First-principles data

According to PET-MAD-S 1.6 (machine-learned potential), Ti₄CN [I4̄m2] (+2% [100] uniaxial strain) has a cell volume per atom of 13.1 A^3/atom.